TiFeO4 in C222, -0.75% uniaxial strain along [110]
functional: PET-OMat-S (machine-learned potential)
mean atomic volume: 11.7 Å^3/atom